Computed values

hybrid DFT (HSE06) run on A15 V3Pd (space group Pm-3n) finished: calculated band gap = 0.0 eV; vs measured: band gap 0 eV (A15, a metal, no gap)